{"compound": "CsRbGeCl4", "space_group": "I4mm", "system": "+1% uniaxial strain along [110]", "method": "DFT (PBEsol)", "calculated band gap [eV]": 1.4}
{"compound": "rhombohedral BaAs2B2O7", "space_group": "No. 155", "method": "hybrid DFT (HSE06)", "calculated band gap [eV]": 5.2}
{"compound": "trigonal AgSnGaF6", "space_group": "No. 149", "system": "-2% isotropic strain within the (11-20) plane", "method": "HSE03", "calculated band gap [eV]": 3.9}
{"compound": "rhombohedral B2PSb", "space_group": "No. 160", "system": "+2% strain along [11-20], no Poisson relaxation", "method": "DFT (PBEsol)", "remark": "doubtful: the gap is so narrow that the bands may be crossed or inverted", "calculated band gap [eV]": 0.0}
{"compound": "hexagonal Nb4ZnAlN2", "space_group": "No. 187", "method": "DFT (PBEsol)", "calculated band gap [eV]": 0.0}
{"compound": "scheelite-type strontium molybdate", "space_group": "No. 88", "method": "DD-PBE0", "calculated band gap [eV]": 6.4}
{"compound": "orthorhombic Hf2ZrVN4", "space_group": "No. 25", "method": "hybrid DFT (HSE06)", "calculated band gap [eV]": 0.0}
{"compound": "monoclinic TiO2 (titanium dioxide)", "space_group": "No. 14", "observed": "TiO2 (anatase, I41/amd): band gap 3.2 eV (bulk)", "method": "hybrid DFT (HSE06)", "calculated band gap [eV]": 5.0}
{"compound": "hexagonal KBrF2", "space_group": "No. 194", "method": "rMGGAC", "calculated band gap [eV]": 3.6}
{"compound": "HfTiSe2Te2", "space_group": "P3m1", "system": "+2% biaxial strain in the (0001) plane", "method": "optB88-vdW", "calculated band gap [eV]": 0.0}
{"compound": "rhombohedral Ba2OsBiO6", "space_group": "No. 148", "system": "uniaxial strain ∥ [1-100]: -1.5%", "method": "B3LYP", "remark": "not the ground state; doubtful: the cells may differ in a second way, such as a distortion that only some of them made, so their differences needn't come from the stated change", "calculated band gap [eV]": 2.3}
{"compound": "monoclinic Be2CdSe3", "space_group": "No. 9", "method": "OFR2", "calculated band gap [eV]": 2.6}
{"compound": "NaMgBN2", "space_group": "I-4m2", "method": "HSEsol", "calculated band gap [eV]": 2.9}
{"compound": "orthorhombic SrAuSi3", "space_group": "No. 42", "observed": "SrAuSi3 (BaNiSn3 type, I4mm): band gap 0 eV (a metal, no gap)", "method": "hybrid DFT (HSE06)", "calculated band gap [eV]": 0.0}
{"compound": "rhombohedral CaAgSeCl", "space_group": "No. 166", "system": "+3% equibiaxial strain in (0001), other strain components zero", "method": "revPBE0", "calculated band gap [eV]": 3.3}
{"compound": "hexagonal Mn2Ge", "space_group": "No. 194", "method": "hybrid DFT (HSE06)", "calculated band gap [eV]": 0.0}